compound; symmetry; case; theory; remark; result
ordered In0.25Al0.75P; P-43m, No. 215; Cd_{Al}, chemically ordered alloy, growth conditions giving the lowest formation energy, Δμ(Cd) = -0.07 eV, Δμ(Al) = -1.23 eV with respect to elemental Cd and Al; r2SCAN with HSE06 band edges; not checked against measurements; "E_f(q = 0, E_F = E_VBM) 1.19 eV; E_f(q = -1, E_F = E_VBM) 1.59 eV; formation energy with the Fermi level at midgap 0.39 eV"
aniline adsorbed on hydroxylated α-Al2O3(0001), with 5.1 terminal OH and 5.1 bridging OH per nm²; -; coverage 0.73 per nm², reacted: C6H8N (with H from the surface, unbound); RPBE-D3//r2SCAN+rVV10; "not checked against measurements; other products may be lower"; ΔE_ads, reactive, from the gas phase (exothermic < 0) -1.64 eV
(001) face of silicon (2×1 structure, rest of the surface covered with H); -; band of the Ge-H stretch of GeH bonded to three Si (one mode per cell) at the reacting site after the step H2O(g) → OH* + H* (at the two atoms of one dimer (bare Si and bare Ge)), simulation cell of 2.4 nm²; rev-vdW-DF2; the product may have lower forms; harmonic frequency 1988 cm-1
ferroelectric orthorhombic HfO2; -; N_{O}–Ta_{Hf} center, charge +1, spin 1/2, on the O site with 3 Hf at a mean 2.10 Å, about C1 symmetry, nucleus: O with 3 Hf at 2.03 to 2.15 Å, 2.84 Å from the atom with the most spin; HSE06; the electron may be partly the host's own; "a_iso(¹⁷O) -7.02 MHz; ¹⁷O anisotropic hfi parameter (A∥ − a)/2 -3.20 MHz; quadrupolar coupling constant χ of oxygen-17 2.02 MHz; asymmetry parameter η 0.77; net unpaired spin inside the atomic Voronoi polyhedron 0.017 electrons; local s-channel spin population (PAW-sphere projection) 0.001 electrons"